Computed values

At the MS-PBEl level, HfO2 in Pbcn (remark: doubtful) shows a direction-averaged hole mass mh (harmonic mean) of 3.473 m0.